Calculated properties

Q: What does DFT (r2SCAN) give for Cu4Sn [I4/m, tetragonal] (ε_biax = -0.8% in the (001) plane)?
A: The volume is 13.4 Å³ per atom.

Task: estimate the SevenNet-l3i5 (machine-learned potential) result for InAsS3Se [P1, triclinic].
Answer: volume 28.9 Å³ per atom

Q: What does MS0 give for Nb3IrPd2 [P4/mmm, tetragonal]?
A: The volume is 15.8 Å³ per atom.

Task: estimate the PET-OMAD-S (machine-learned potential) result for Hf4PtPd [P4/mmm, tetragonal] (ε_[001] = +1.2%, uniaxial).
Answer: volume 18.9 Å³ per atom

Task: estimate the PET-OMAD-S+D3(BJ) (machine-learned potential) result for BeHg2Zn2Se5 [I-4m2, tetragonal] (ε_[100] = +1.2%, uniaxial).
Answer: volume 22.8 Å³ per atom

Task: estimate the DFT (r2SCAN) result for GaAlO3 [R32].
Answer: volume 9.1 Å³ per atom

Task: estimate the DFT (r2SCAN) result for Ta5W [Cmmm, orthorhombic].
Answer: volume 17.6 Å³ per atom

Q: What does PET-OMat-S (machine-learned potential) give for BaRhCoSb2 [I-4m2]?
A: The volume is 24.7 Å³ per atom.

Task: estimate the DFT (r2SCAN) result for Cs2PdTe2 [Immm, orthorhombic].
Answer: volume 39.0 Å³ per atom

Q: What does hybrid DFT (HSE06) give for InGa3As2Sb2 [Amm2] (at 6 GPa)?
A: The volume is 25.1 Å³ per atom.

Task: estimate the r²SCAN+rVV10 result for Ta2Nb2Mn [Fmmm, orthorhombic].
Answer: volume 16.3 Å³ per atom

Task: estimate the DFT (r2SCAN) result for BaInGa2Ge [Imm2, orthorhombic].
Answer: volume 24.7 Å³ per atom

Q: What does HSE12s give for AgCuGa4 [P4/mmm, tetragonal]?
A: The volume is 18.0 Å³ per atom.

Q: What does DFT (PBEsol) give for Ru5PdSi4 [P4/mmm]?
A: The volume is 12.7 Å³ per atom.

Q: What does hybrid DFT (HSE06) give for La4PAsBiSb [P2/m, monoclinic]?
A: The volume is 31.9 Å³ per atom.

Task: estimate the hybrid DFT (HSE06) result for In2Si2S3O3 [P1, triclinic] (ε_[001] = +1%, uniaxial).
Answer: volume 17.3 Å³ per atom

Task: estimate the DFT (r2SCAN) result for CdHg3Te4 [Amm2, orthorhombic].
Answer: volume 37.4 Å³ per atom

Task: estimate the DFT (LDA) result for TiVN [P4/nmm, tetragonal].
Answer: volume 10.5 Å³ per atom

Q: What does DFT (r2SCAN) give for Al3P2Sb [I-4m2, tetragonal] (ε_biax = -1% in the (001) plane)?
A: The volume is 23.0 Å³ per atom.

Q: What does PET-MAD-S 1.6 (machine-learned potential) give for CdIn2Se2Te2 [C2]?
A: The volume is 32.8 Å³ per atom.

Task: estimate the r²SCAN+SOC result for NbLiCu4 [F-43m, cubic].
Answer: volume 13.1 Å³ per atom

Q: What does DFT (PBEsol) give for In4N3P [P3m1]?
A: The volume is 17.6 Å³ per atom.

Q: What does SOGGA11 give for SnSi2Ge4C [Pm, monoclinic]?
A: The volume is 20.0 Å³ per atom.

Q: What does HSE06+D3 give for CaClI [C2/m, monoclinic] (ε_[001] = +1.5%, uniaxial)?
A: The volume is 36.2 Å³ per atom.